| Crystal | System | Method | Remark | ¹⁷O C_Q [MHz] | EFG asymmetry parameter η |
|---|---|---|---|---|---|
| amorphous InGaZnO4 of low density (5.53 g/cm³) | O atom (bonded to 2 Ga and 2 Zn at 1.86 to 2.24 Å), defect-free, quenched sample 6 | r²SCAN | such values missed their lab check; a learned potential made the glass | -2.08 | 0.88 |